Simulation summary

rev-vdW-DF2 gives Ir(C2H4)2(acac) adsorbed on Ir(211) precovered with 4.4 Al per nm² (1.82 nm² cell, acac: acetylacetonate) (remark: this method missed its lab check on clean surfaces; an adsorbed state may be short-lived) an adsorption energy (negative if bound) of -2.90 eV.
HSE06-D3//r2SCAN+rVV10 predicts that Mo(NtBu)2(NMe2)2 adsorbed on β-Si3N4(0001) with 6.0 F and 6.0 NH per nm² (coverage 0.67 per nm², intact) (remark: not checked against measurements) has an adsorption energy (negative if bound) of -0.81 eV.
HSE06-D3//r2SCAN+rVV10 gives Ta(NMe2)5 adsorbed on α-cristobalite SiO2(101) with 4.9 Si-CH3 per nm² (coverage 0.61 per nm², intact) (remark: not checked against measurements) an adsorption energy (negative if bound) of -0.70 eV.
rev-vdW-DF2 gives Rh(CH₂CHCH₂)₃ adsorbed on RhSi(011) (MnP type, b < a < c setting) with Si termination (remark: this method missed its lab check) an adsorption energy (negative if bound) of -1.28 eV and a formation energy (against Rh(s), CH4(g) and H2(g)) of 9.16 eV.
r2SCAN+rVV10 predicts that tBuCOOH adsorbed on Ru(0001), with a quarter layer of O in hcp hollows (2×2) (coverage 0.99 per nm², intact) (remark: not checked against measurements) has an adsorption energy (negative if bound) of -1.58 eV.
rev-vdW-DF2//r2SCAN+rVV10 predicts that atomic H on the mono-Cl Si(100) 2×1 dimer surface (coverage 0.85 per nm²) (remark: not checked against measurements; a bond of the surface opens) has an adsorption energy (negative if bound) of -1.34 eV and an adsorption energy (against half a free H2 molecule) of 1.09 eV.
RPA+rSE@PBEsol//r2SCAN+rVV10 gives aniline adsorbed on fluorinated monoclinic HfO2(-111), with 18.3 F per nm² (coverage 0.76 per nm², intact) (remark: not checked against measurements; the surface is metastable, as it has a lower form; a bond of the surface opens) an adsorption energy (negative if bound) of -1.47 eV.
RPA@PBEsol//r2SCAN+rVV10 gives HCl adsorbed on bare Mo(110) (coverage 0.89 per nm², intact) (remark: not checked against measurements; at best metastable, as a reacted form is lower in r2SCAN+rVV10) an adsorption energy (negative if bound) of -0.23 eV.
RPBE//rev-vdW-DF2 gives W(110) with adsorbed Al(CH₃)F₂ (remark: the same calculation in rev-vdW-DF2 missed its lab check; some starts fell apart, so it may be short-lived) an adsorption energy (negative if bound) of -1.11 eV and a formation energy (against Al(s), CH4(g), HF(g) and H2(g)) of -2.99 eV.
HSE06-D3//r2SCAN+rVV10 gives CH₂ adsorbate on dimerized Si₀.₅Ge₀.₅(100), 2×1 reconstruction, every dimer atom carrying exactly one H (coverage 0.82 per nm², intact) (remark: not checked against measurements; one random arrangement of the alloy; at best metastable, as a reacted form is lower in r2SCAN+rVV10; a bond of the surface opens) an adsorption energy (negative if bound) of -3.68 eV.
RPBE-D3//r2SCAN+rVV10 gives ZrCp(NMe2)3 adsorbed on bare monoclinic ZrO2(-111) (coverage 0.75 per nm², intact) (remark: not checked against measurements) an adsorption energy (negative if bound) of -2.06 eV.
HSE06-D3//r2SCAN+rVV10 predicts that dicobalt hexacarbonyl tert-butylacetylene adsorbed on bare AlN(10-10) (coverage 0.59 per nm², intact) (remark: not checked against measurements; at best metastable, as a reacted form is lower in r2SCAN+rVV10) has an adsorption energy (negative if bound) of -5.74 eV.